Simulation summary

| crystal | space group | system | functional | remark | CBM depth below vacuum [eV] |
|---|---|---|---|---|---|
| CdZn$_{2}$STe$_{2}$(100) surface | I$\bar{4}$m2, #119 | 6.3 Å film | HISS | - | 3.57 |
| Pb$_{4}$CdS$_{5}$(010) surface | Immm, #71 | 11.7 Å film | DFT-PBEsol | - | 3.30 |
| BaSrCdPBi | Cmc21 | (100) surface, 4.6 Å film | DFT-PBEsol | - | 2.94 |
| LiAgSO$_{4}$(100) surface | I$\bar{4}$, #82 | 12.7 Å film | MS0 | - | 3.63 |
| PtTeSe$_{4}$ | - | atomically thin sheet | DFT (LDA) | - | 4.79 |
| MoSTe | - | tungsten atom occupying a molybdenum lattice site (8-fold site) in a sheet, 1 in 12 | DFT-r2SCAN | - | 4.07 |
| RhTeBr | P2$_{1}$/m, #11 | atomically thin sheet, 1 layer | HSE06+D3 | - | 5.17 |
| ZrTi$_{2}$Sn$_{2}$Se$_{10}$ | - | atomically thin sheet | DFT (LDA) | - | 5.60 |
| RbLiPbCl6 | P312 | (11-20) surface, 13.2 Å film | DFT-PBEsol | - | 6.33 |
| SrCu$_{2}$Se$_{2}$(11$\bar{2}$0) surface | P$\bar{3}$m1, #164 | 6.2 Å film | HISS | - | 2.31 |
| AgInTiS$_{3}$(010) surface | Cmcm, #63 | 22.7 Å film | DFT-HSE06 | - | 4.08 |
| ZrS$_{2}$Br$_{2}$ | C2/m, #12 | atomically thin sheet, 2 layers | rVV10 | - | 4.75 |
| Mg$_{2}$Ga$_{2}$S$_{5}$ | P$\bar{3}$m1, #164 | atomically thin sheet, 1 layer | HISS | - | 3.39 |
| ZrSe2I2 | - | Hf substituting for Zr in a sheet, 16.7% Hf | DFT (LDA) | - | 4.72 |
| MgCd$_{3}$S$_{3}$Se(010) surface | Cm, #8 | 6.2 Å film | DFT-HSE06 | - | 3.56 |
| BaTa$_{2}$O$_{6}$ (barium metatantalate) | P$\bar{3}$1m, #162 | (11$\bar{2}$0) surface, 5.3 Å film | BEEF-vdW | - | 2.28 |
| CsTlF$_{2}$(001) surface | C2/m, #12 | 5.4 Å film | DFT-PBEsol | - | 1.70 |
| YCuBi2(100) slab | P4/nmm, no. 129 | 4.5 Å film | DFT-r2SCAN | - | 4.01 |
| Pb$_{3}$Se$_{2}$Te(10$\bar{1}$0) surface | P$\bar{3}$m1, #164 | 11.4 Å film | optB88-vdW | - | 4.13 |
| beta-RbCrCl3 | C2/m | (110) surface, 12.0 Å film | DFT-PBEsol | not the ground state | 2.86 |
| YHOSe(010) surface | P2$_{1}$/m, #11 | 9.9 Å film | DFT-HSE06 | - | 1.93 |
| Ba2Cu2Cd2S5 | C2/m | (100) surface, 13.2 Å film | DFT-PBEsol | - | 2.60 |
| La$_{2}$S$_{3}$ (lanthanum sesquisulfide) | C2/m, #12 | (010) surface, 6.3 Å film | DFT-r2SCAN | - | 2.34 |
| V$_{2}$GeO$_{6}$(100) surface | C2/m, #12 | 13.8 Å film | DFT-HSE06 | doubtful | 7.46 |
| TiO2 | - | (001) film, about 7 Å thick | DFT (LDA) | - | 4.49 |
| MgTlO6I | P312 | (11-20) surface, 7.8 Å film | DFT-PBEsol | - | 6.97 |
| PtS$_{2}$Cl$_{2}$ | C2/m, #12 | atomically thin sheet, 3 layers | HSE06+D3 | - | 6.01 |
| KInSbH(11$\bar{2}$0) surface | R3m, #160 | 9.1 Å film | r2SCAN+D3(BJ) | - | 2.74 |
| Tl$_{3}$SeF(010) surface | P2$_{1}$/m, #11 | 4.2 Å film | AM05 | - | 1.87 |
| Rb$_{2}$PdCl$_{3}$I(110) surface | Amm2, #38 | 10.3 Å film | sX-LDA | - | 4.00 |
| KLi$_{2}$AcBi$_{2}$(11$\bar{2}$0) surface | P$\bar{3}$m1, #164 | 7.3 Å film | DFT-HSE06 | - | 2.78 |
| Sr$_{2}$GeNAs(010) surface | P2$_{1}$/m, #11 | 5.9 Å film | DFT-HSE06 | - | 2.33 |